First-principles data

- Si(111), with one Cl on each top Si atom, etch step F(g) → F (on its neighbour Si), with the surface's Si-Si parted (the first reaction of F• near the Si-Si back bond of (*Si)2SiCl2; once the site has reacted with 1 Cl2), 1.15 nm² cell: r²SCAN+rVV10 (remark: this method missed its lab check on barriers; a barrierless path may exist; an adsorbed atom starts beneath the surface; another bond may react more easily; includes the strain of a crowded layer; its electronic state is in doubt; semilocal DFT tends to lower or remove radicals' barriers; the etchant has already bound at the start; the saddle may be that of another motion) ΔE‡ relative to the initial state 0.50 eV, E$_{TS}$ relative to the separated reactants -2.42 eV
- OH-terminated amorphous SiO$_2$ (4.1 OH nm⁻²), reaction O-H* + GaCl3 → O-GaCl2* + HCl, slab cell with a surface area of 1.45 nm²: ωB97M-V//r²SCAN+rVV10 (remark: r2SCAN+rVV10 missed its lab check on barriers; one patch of a glass that a learned potential made; the adsorbed and transition states count from slightly different forms of the surface; the reference surface relaxed to a lower form; the slab has a lower form) activation barrier from the adsorbed state 0.94 eV